First-principles data

Compound & Symmetry & Case & Method & Remark & Result \\
\hline
SnGe$_2$Te$_3$ & P3m1, trigonal & - & rVV10 & - & computed energy gap 0.52 eV \\
Nb3C2 & R-3c & (0001) surface, 12.5 Å film & r2SCAN & - & workfunction 4.69 eV \\
ZrNbMn$_2$ & P4/mmm, tetragonal & (110) face, 4.3 Å film & PBEsol & - & magnetic moment per atom 0.72 μ_B/atom \\
TiPt$_2$CuAl$_2$ & P2/m, monoclinic & (110) face, 3.8 Å film & r2SCAN & - & workfunction 4.28 eV \\
CoAu2CuSn4 & P3m1 & neutral Cu-on-Au antisite (next to 1 Au, 1 Cu and 6 Sn), 32-atom cell, from the pure elements & PBEsol & - & formation energy E$_f$ 0.39 eV \\
Ge$_3$S$_2$I$_2$ & C2/m, monoclinic & - & HSE06 & doubtful: it includes the strain energy of another functional's geometry & enthalpy of formation -0.25 eV atom⁻¹ \\
WTiO4 & P21212 & - & HISS & - & computed energy gap 0.00 eV \\
Hf$_2$GeSb & R3m, rhombohedral & Ga$_{Sb}$ center, 1 in 13 & r2SCAN & - & substitution energy E$_{sub}$ 1.62 eV \\